Calculated properties

Within PBEsol, the band of the symmetric Si-C stretch of CH3 bonded to Si (mixed with the motion of the slab's own bonds; one mode per cell) at the reacting site after the step O-H* + SiMe3(OEt) → O-SiMe3* + EtOH on amorphous SiO₂ with 4.1 OH/nm² (computational cell 1.5 nm² in area) (remark: such values missed their lab check in r2SCAN+rVV10; one small patch, and a learned potential made the glass; the product may have lower forms; less sure, as it couples to atoms that were held) is found to have a harmonic frequency ω of 585 cm⁻¹.

The band of the Ge-H stretch of GeH2 bonded to two Si (the higher in wavenumber of 2 such; one mode per cell) at the reacting site before the step Cl* + H* → HCl(g) (with one atom from each of two neighbouring top atoms that aren't dimerised (SiH-Cl and GeH-H); each site atom also has an outer H) on otherwise H-passivated Si(001)-(2×1) surface (computational cell 2.4 nm² in area) was studied in rev-vdW-DF2, where its harmonic frequency ω equals 2074 cm⁻¹.